β-Ga2O3 (C2/m) with 2.78% Se occupancy of the O sublattice (N_Se = 1.6×10²¹ cm⁻³) (periodic array of neutral dopants, site beside 3 Ga (1 of them tetrahedral), at the undoped r2SCAN lattice, no spin-orbit coupling) was studied in HSE06 on r2SCAN geometries (remark: not checked against measurements), where its computed mean energy of the Se p level in the gap (above the valence band edge) equals 0.93 eV, its computed bottom of the Se p level in the gap (above the valence band edge) equals 0.50 eV, its computed top of the Se p level in the gap (above the valence band edge) equals 1.17 eV, its occupancy of the Se p level in the band gap equals 100 % and its share on Se of the Se p level in the gap equals 38 %.